r2SCAN ΔSCF on r2SCAN+rVV10 geometries predicts that an F atom (in F4Ta; bonded to Ta, and to Hf of the surface; F-Ta 2.13 Å, F-surface Hf 2.08 Å) of reacted TaF5 (split into F4Ta (on Hf and O) and F (on Hf)) on pristine (-111) facet of m-HfO2 (coverage 0.76 per nm²) (remark: its lab check passed, but had no case like this; other products may be lower) has a core-level F 1s binding energy (from the vacuum level of the adsorbate-free surface, calibrated to one measured line) of 690.34 eV.